DFT results

formula & symmetry & method & result \\
\hline
TiHf$_3$Sb$_2$As$_2$ & P3m1 & r2SCAN & colour parameter L* 74; CIELAB a* 0.00; CIELAB yellow-blue coordinate b* -1; C*$_{ab}$ 1 \\
KFe2Mo2O10H3 & C2/m & r²SCAN+U & electron effective mass for density of states calculations 5.2 mₑ; electron effective density of states (Nc) at 300 K 3e+20 per cm³; energy difference from the first conduction band to the next with the same spin 0.03 eV; hole effective mass 14 mₑ; valence-band density-of-states effective mass 17 mₑ; hole effective density of states (Nv) at 300 K 1.7e+21 per cm³ \\
CaLa2Ag2Al7 & R-3m & r2SCAN & Al 3p electron count per atom (filled states) 2.3; Al 3p-band center vs. E$_F$ (occupied states) -2.88 eV \\
AlMn$_5$Ti$_4$ & P4/mmm & r2SCAN & Ti 3d electron count per atom (filled states) 3.0; Ti 3d-band center vs. E$_F$ (occupied states) -1.74 eV; Mn 3d electron count per atom (filled states) 5.9; Mn 3d-band center vs. E$_F$ (occupied states) -2.09 eV; Al 3p electron count per atom (filled states) 2.6; Al 3p-band center vs. E$_F$ (occupied states) -3.56 eV \\